DFT results

HSE06 ΔSCF on r2SCAN+rVV10 geometries gives a C atom (in CH3; bonded to 3 H, and to Al of the surface) of reacted AlHMe2 (split into CH3Al (on O), H (on Al) and CH3 (on Al)) on clean α-Al2O3(0001) (coverage 0.73 per nm²) (remark: not checked against measurements; other products may be lower) a core-level C 1s binding-energy shift (relative to C bonded to 3 H and Al in gaseous AlHMe2) of -2.02 eV.